Simulation summary

HSE06 on r2SCAN geometries run on InGaZnO4 (amorphous), O atom (bonded to 1 Ga and 2 Zn; 3.39 Å from the defect) at interstitial H (charge +1; as a hydroxyl; nearest metals Zn at 2.3 Å, Zn at 2.3 Å, Zn at 2.6 Å, Zn at 2.6 Å and In at 2.8 Å) (remark: such values missed their lab check; a learned potential made the glass) finished: nuclear quadrupole coupling constant C_Q of ¹⁷O = 4.50 MHz